Simulation summary

formula; space group; system; theory; static permittivity
Zr2As3PS12; Pm, #6; sheared by +0.75% between the [001] and [010] axes; r2SCAN+D3(BJ); 11